Simulation summary

At the DD-PBE0 on HSE06 geometries level, an Al–H defect pair (Al_Zr–H_i) in monoclinic ZrO2 (charge +1, spin 1/2, about C1 symmetry, nucleus: O with 1 Al at 1.98 Å and 3 Zr at 2.22 to 2.70 Å, 2.47 Å from the atom with the most spin) (remark: a lower, rearranged state exists; the sign means little, as η is near 1) shows a ¹⁷O NQCC of -2.22 MHz.
According to RPBE on r²SCAN geometries, one impact of a neutral 25 eV Ar atom on β-Si3N4(0001) with 6.0 NH2/nm² and 6.0 NH/nm², then 5.3 HCl/nm² added (incident along the normal, aimed at a point 0.1 Å from the highest Si atom, on a line that passes 1.22 Å from H 4.1 Å above the top and 0.33 Å from H 3.1 Å above the top, slab at 0 K, at the moment of the greatest force on the projectile) (remark: not checked against measurements; one trajectory, not a mean) has a potential energy with respect to the substrate at rest and the projectile at infinite separation of 6.25 eV.
According to LAK on r²SCAN geometries, an O atom (bonded to 4 In; to 3 In without the defect; 3.74 Å from the defect) at an O vacancy holding one H (charge -1; as H on metal; the missing O was bonded to 1 In and 3 Ga; nearest metals Ga at 1.4 Å, Ga at 2.0 Å, Ga at 2.3 Å, In at 3.1 Å and Ga at 3.3 Å) in amorphous In-Ga-O with In:Ga = 1:2 (remark: such values missed their lab check; a learned potential made the glass; metals trap two of the electrons, and in HSE06 such forms are almost never as stable as charge +1) has a ¹⁷O NMR quadrupolar coupling parameter C_Q of -3.63 MHz.
At the RPBE level, diffusion of the interstitial F along the Σ11 (113)[1-10] symmetric tilt grain boundary in fluorite NiSi2 (remark: not checked against measurements; some host atoms leave their sites in the lowest form) shows an Em along [1-10] of 1.66 eV, an Em along [33-2] of 2.02 eV, a lowest activation energy for migration along the boundary minus that in the bulk of 0.76 eV and a migration barrier in the easiest direction minus the bulk's, plus the segregation energy of -1.48 eV.
According to HISS, interstitial oxygen near the interface between amorphous Al2O3 and the underlying amorphous In3GaZn2O8 (5.6 Å into the amorphous Al2O3 from interface 1, bonded to 1 Al + 1 O at charge 0, bonded to 3 Al at charge -2) (remark: one site in one model; a metastable level in HSE06; the defect moves or rebonds away from this site; its depth differs with its charge; the same calculation in HSE06 missed its lab check) has a (0/-1) charge transition level above the a-In3GaZn2O8 VBM of 2.82 eV and a (-1/-2) charge transition level above the a-In3GaZn2O8 VBM of 2.33 eV.
According to RPBE//r²SCAN+rVV10, the reaction Hf* + F* + HCl(g) → HfCl* + HF(g) at a top Hf atom (originally bonded to 6 F) on HfF4 surface with (-111) orientation (1.78 nm² cell) (remark: not checked against measurements) has a reaction energy of the ligand's uptake of 0.30 eV.
According to PBE0-D3(BJ) on r²SCAN+rVV10 geometries, the reaction Si-C + HBr → Si-Br + H-C of one molecule with one Si-C bond in carbon-bridged OSG (SiCOH) with bridging CH2:O = 1:3 (model Si32C16O48H32) (at one 1.87 Å bond picked for a low transition state, with the attacked Si bonded to 2 O and 2 C, and the leaving C to 2 H and 2 Si at angles of 109°, 110° and 111° to the bond) (remark: barely checked against measurements; the glass is a bond-switching model; probably about 0.2 eV too low, to judge by coupled cluster on molecules; the highest of 2 saddles) has a transition state energy ETS (referenced to the free gas and pristine glass) of 0.94 eV and an ETS − E(lowest state of the molecule beside the bond) of 1.48 eV.
According to RPBE on rescaled r²SCAN geometries, cleavage fracture on a (100) plane decorated with P_Cu substitutional defects in Cu in Fm-3m (3.92 P per nm² or 1 per 4 primitive cells of the plane, neutral cell, cut between atomic planes 1.79 Å apart) (remark: not checked against measurements) has a rigid ΔW_sep per P atom (doped minus pure crystal) of -0.63 eV, a peak cohesive stress in unrelaxed cleavage, approximated by the stress at r2SCAN's peak-stress opening of 15.9 GPa and a peak traction change Δσ_max/σ_max,0 relative to the pure crystal (estimated at the r²SCAN peak opening) of -12.6 %.
According to PBE0-D3(BJ)//ωB97X-D3(BJ), the gas-phase protolysis Ru(CH3)Cp(CO)2 + CH3OH → Ru(CH3O)(CH3)(CO)2 + CpH (remark: the same calculation in ωB97M-V missed its lab check on activation energies; the saddle lies below the separated products) has an activation enthalpy at 298 K relative to the separated reactants on the singlet surface of 118.0 kJ mol⁻¹.
According to r²SCAN+rVV10, an antiparallel CdCl2/ZrSe2 heterobilayer with AbC BaC stacking (CdCl2 on top) (sites lettered from the bottom, anions in capitals, strained to a common lattice) (remark: not checked against measurements) has an absolute Γ-point VBM position (referenced to the vacuum above) of -5.970 eV, a fraction of the VBM state localized on layer 1 from the bottom of 100 %, a fraction of the VBM state localized on layer 2 from the bottom of 0.00 %, a vacuum-aligned CBM at M (top-side vacuum reference) of -5.116 eV, a proportion of the conduction-band-edge state localised in layer 1 from the bottom of 100 % and a proportion of the conduction-band-edge state localised in layer 2 from the bottom of 0.00 %.
According to HSE, C on B's site next to interstitial H in BN in F-43m (charge +1, spin 1/2, about C3v symmetry, nucleus: N with 1 H at 1.04 Å and 3 B at 1.53 Å, 2.31 Å from the atom with the most spin) has an isotropic part of the nitrogen-14 hyperfine tensor of 36.2 MHz, a dipolar hyperfine coupling T of ¹⁴N (A∥ = A_iso + 2T) of 14.0 MHz, a ¹⁴N NQCC of 0.77 MHz, a quadrupolar asymmetry parameter ηQ of 0.00, a site spin magnetisation (Voronoi-cell integration) of 0.197 electrons and a s-orbital spin population in the atom's PAW sphere of 0.015 electrons.
At the r²SCAN+rVV10 level, the etch step Br2(g) → Br (on 1 O) + Br (on 1 Ti) (Br2 breaking its Br-Br bond) on clean TiO2-terminated (001) surface of tetragonal SrTiO3 (1.21 nm² cell) (remark: not checked against measurements) shows a ΔE_ads before reaction (negative if bound) of -0.79 eV and a reaction energy relative to the separated reactants of -0.85 eV.
At the r²SCAN ΔSCF on r²SCAN+rVV10 geometries level, a Zr atom (in C11H24N3Zr; bonded to 3 N and 5 C, and to O of the surface) of reacted ZrCp(NMe2)3 (turned into C11H24N3Zr (with H from the slab, on O)) on Si0.5Ge0.5(100) slab with one Si-bound OH and one Ge-bound H per dimer, alternating between the two sides of the row (coverage 0.82 per nm²) (remark: not checked against measurements; one random arrangement of the alloy; other products may be lower; less sure for a transition metal in a compound) shows an initial-state part of the Zr 3d5/2 shift (relative to Zr bonded to 3 N and 5 C in gaseous ZrCp(NMe2)3) of 0.88 eV.
At the GGA-PBEsol level, diffusion of the Si self-interstitial along the coincidence interface of tetragonal MoSi2(110) with N-terminated wurtzite AlN(000-1) (matched at 4:9 surface cells, rotated by 0.1°, AlN strained by -2.8% and -3.1%) (remark: the same calculation in r2SCAN missed its lab check; an idealized interface) shows a migration barrier in the easiest direction minus the bulk's, plus the segregation energy of -3.91 eV.
According to RPBE//r²SCAN+rVV10, the reaction NH3(g) → NH2* + H* (dissociative adsorption; NH2 goes to the Ga atom and H to the N atom) at two bonded surface atoms (bare Ga and bare N) on bare GaN(10-10) slab with one Si replacing the nearest like top-layer atom that is not bonded to the active site (1.32 nm² cell) (remark: r2SCAN+rVV10 missed its lab check on barriers) has an ETS relative to separated reactants of -0.28 eV and a reverse barrier of 1.22 eV.
At the harmonic transition-state theory on r²SCAN+rVV10//rev-vdW-DF2 level, the reaction Cu(dmap)2* → Cu(dmap)* + dmap* on Al-terminated θ-CuAl2(001) precovered with 5.5 C2H5 per nm² (1.83 nm² cell, dmap: 1-dimethylamino-2-propoxide) (remark: the same calculation in rev-vdW-DF2 missed its lab check on clean surfaces' barriers; the surface itself rearranges; the layer rearranges into a higher form than its reference, and a lower one may exist; any barrier to entering the layer is left out; may be too fast, as any rise to the separated fragments isn't counted) shows a log₁₀ of the reaction probability per gas-surface collision at 300 °C, without blocking by the layer of -4.7.
At the G0W0@ωB97X-D3(BJ)//ωB97X-D3(BJ) level, gaseous HfF4(C2H4) (name: (ethylene)tetrafluorohafnium) (remark: not checked against measurements) shows a vertical ionization energy from occupied level 1 (counted from the HOMO, degenerate levels as one) of 11.9 eV, a vertical ionization energy from occupied level 2 (counted from the HOMO, degenerate levels as one) of 14.2 eV, a vertical ionization energy from occupied level 3 (counted from the HOMO, degenerate levels as one) of 14.7 eV, a vertical ionization energy from occupied level 4 (counted from the HOMO, degenerate levels as one) of 14.9 eV, a vertical ionization energy from occupied level 5 (counted from the HOMO, degenerate levels as one) of 15.7 eV and a vertical ionization energy from occupied level 6 (counted from the HOMO, degenerate levels as one) of 16.0 eV.
According to DD-r²SCAN, Nb on Al's site in alpha-Al2O3 in R-3c (net spin 2 μB at charge 0 and 3 μB at charge -1) has an acceptor ionization energy (0/-) of 7.17 eV and a charge-state transition level (0/-) under the CBM of 2.98 eV.
At the r²SCAN-D4//ωB97X-D3(BJ) level, the gas-phase ion-pair formation e⁻ + MnCp(CO)2(NCMe) → MnCp(CO)2⁻ + MeCN⁺ + e⁻ (NCMe: acetonitrile) (remark: not checked against measurements; the double hybrid and the other functionals disagree) shows a 0 K thermochemical threshold energy of 11.47 eV.
At the rev-vdW-DF2 level, the band of the rock of CH3 bonded to Si (the higher in wavenumber of 2 such; 3 modes per cell) at the reacting site after the step O-H* + SiMe3(NMe2) → O-SiMe3* + HNMe2 on hydroxylated (0001) surface of hexagonal La2O3 with 10.0 OH groups per square nanometer (1.2 nm² cell) (remark: such values missed their lab check in r2SCAN+rVV10; one of several forms of this termination; the product may have lower forms) shows an intensity-weighted mean harmonic frequency of 818 cm^-1.
At the r²SCAN level, an In atom (bonded to 5 O; 2.63 Å from the defect) at interstitial H (charge +1; as a hydroxyl; nearest metals Zn at 2.5 Å, In at 2.6 Å, In at 2.6 Å, In at 2.7 Å and In at 3.1 Å) in amorphous In-Zn-O with In:Zn = 1:1 (remark: not checked against measurements; a learned potential made the glass; includes a lasting rearrangement of the glass; without the cell's charged background, about 0.2 eV higher per unit of positive charge; with the core hole its sign may differ) shows an In 1s BE shift (initial state only) vs. mean In BE of the defect-free film of 0.57 eV and an initial-state In 1s core-level binding energy shift relative to the same atom in the defect-free structure of 0.26 eV.
According to one-shot HSE06 on r²SCAN+rVV10 orbitals and geometries, a polar o-phase (Pca21) Hf0.5Zr0.5O2 (001) film with 6 layers of metal ions and vacuum on both sides (polar axis c, Hf and Zr in alternate planes, 1×2 cell, with 2 × (OH⁻ added on the positive face and H⁺ added on the negative face), doped with 2 Nd for Hf and 1 O vacancy per 53 Å² cell, dopants in the outermost cation layer at the polarization's positive face) (remark: the same calculation in r2SCAN+rVV10 missed its lab check; includes a lasting rearrangement of the host; the doped film is only metastable with the dopants in the middle; includes a rearrangement of a face with the dopants in the middle) has a Nd segregation energy relative to the central layer of the film, negative for favorable segregation of -0.495 eV per Nd.
At the RPBE on r²SCAN geometries level, substitutional tungsten on an nickel site in a-Ni50Zr50 (mean over sites) (remark: the same calculation in r2SCAN missed its lab check; a learned potential made the glass; only 1 site gave a value; sites were chosen for an easy hop of the host's atom) shows a relative activation energy for vacancy hopping vs Ni (barrier difference less binding) of 0.27 eV.
According to r²SCAN ΔSCF on HSE06 geometries, a Ga atom (bonded to 4 N at 1.94 to 1.96 Å; 3.4 Å from the defect's centre; 1.6 Å into the GaN from the interface at the N face (000-1) of GaN) at interstitial H (charge +1; 2.8 Å into the GaN from the interface at the N face (000-1) of GaN) in a stack of Al0.25Ga0.75N grown pseudomorphically on GaN(0001) (remark: atoms' shifts narrowly missed their lab check; one small model of the interface; the alloy is an ordered stand-in) has a ΔEB(Ga 2p) relative to the same atom in the defect-free system of 0.35 eV.
At the r²SCAN level, oxygen interstitial defect in a-In-Zn-O, In/Zn = 2/1 (charge -1, with O bonded to Zn at 1.89 Å, Zn at 1.98 Å, In at 2.28 Å, In at 2.36 Å) (remark: a learned potential made the glass) shows a Bader charge of that O of -1.13 e.
At the GGA-PBEsol level, the band of the scissor of CH2 bonded to two C (mixed with the bend of CH bonded to two C and Ir; C-C stretch of CH bonded to two C and Ir; 5 modes per cell) at the reacting site after the step O-H* + Ir(EtCp)(cod) → O-Ir(cod)* + EtCpH (cod = 1,5-cyclooctadiene) on Q³ α-cristobalite SiO2(101) surface (4.9 SiOH nm⁻²) (1.6 nm² cell) (remark: such values missed their lab check in r2SCAN+rVV10; another conformer than in r2SCAN+rVV10; the product may have lower forms) shows an intensity-weighted mean harmonic frequency of 1414 cm^-1.
According to r²SCAN, an O atom (bonded to 1 In, 2 Ga and 1 Zn; 2.54 Å from the defect) at interstitial H (charge -1; as H on metal; nearest metals Ga at 1.6 Å, Zn at 1.8 Å, Ga at 3.1 Å, In at 3.2 Å and Ga at 3.3 Å) in a-InGaZnO (In:Ga:Zn = 1:3:2) (remark: not checked against measurements; a learned potential made the glass; usually not the lowest form at this charge; without the cell's charged background, about 0.2 eV higher per unit of positive charge; with the core hole its sign may differ) has an O 1s BE shift (initial state only) vs. mean O BE of the defect-free film of 0.28 eV and an initial-state O 1s core-level binding energy shift relative to the same atom in the defect-free structure of -0.12 eV.
At the r²SCAN+rVV10//rev-vdW-DF2 level, the reaction Sc(N(CH3)2)3(g) + 3/2 Si2Cl6(g) → ScSi(s) + 2 SiCl4(g) + 3 CH3NCH2(g) + H2(g) + HCl(g) (remark: this method missed its lab check, putting depositions too far uphill) shows an electronic reaction energy ΔEr of 3.72 eV, a reaction Gibbs energy at 200 °C with all gaseous species at partial pressures of 1 bar of 0.34 eV, a reaction Gibbs energy at 300 °C with all gaseous species at partial pressures of 1 bar of -0.26 eV and a reaction Gibbs energy at 400 °C with all gaseous species at partial pressures of 1 bar of -0.85 eV.
According to HSE06 on r²SCAN geometries, a Ga atom (neighbours O at 1.86, 1.86 and 1.87 Å; H at 1.55 Å; nearest metal Ga at 3.23 Å; 1.55 Å from the defect) at an O vacancy holding one H (charge +1; as H on metal; the missing O was bonded to 1 In and 2 Ga; nearest metals Ga at 1.7 Å, In at 2.2 Å, Ga at 2.8 Å, Ga at 3.0 Å and Ga at 3.3 Å) in amorphous In-Ga-O with In:Ga = 1:5 (remark: such values missed their lab check; a learned potential made the glass; includes a lasting rearrangement of the glass; the sign means little, as η is near 1) has a ⁷¹Ga quadrupole coupling constant (C_Q) of -28.8 MHz and a ηQ of 0.94.
According to RPBE, chlorine substituting for copper at the coincidence interface between Al-terminated θ-CuAl2(001) and N-terminated WC-type TaN(0001) (one solute atom per 1.08 nm², matched at 3:15 surface cells, rotated by 15°, TaN strained by 0.1% and -3.7%) (remark: the same calculation in r2SCAN missed its lab check; an idealized interface, with no sites tried inside the TaN; the fracture surfaces are metastable; may depend strongly on the coverage; the conductor would break within itself first) has a Rice-Wang change in cleavage work per impurity atom (negative when embrittling), impurity left on the CuAl2 side of the cleaved interface of -1.85 eV.
At the DD-RSH-CAM level, Al-site Mo in AlGa3P4 in P-43m (an ordered alloy) shows a max. stable charge state q of 1 e and a minimum stable charge q_min of -1 e.
At the HSE level, a C–Nb defect pair (C_O–Nb_Hf) in baddeleyite-type HfO2 (charge 0, spin 1/2, on the O site with 4 Hf at a mean 2.20 Å, about C1 symmetry, nucleus: O with 3 Hf at 2.14 to 2.24 Å and 1 Nb at 2.23 Å, 2.53 Å from the atom with the most spin) (remark: this charge is never the stable one) shows a PAW-sphere p spin population of the atom of 0.053 electrons.